Calculated properties

ordered Sc0.6Ga0.4N in C2/m / GGA-PBEsol / minimum atomic pair distance r_min: 2.126 angstrom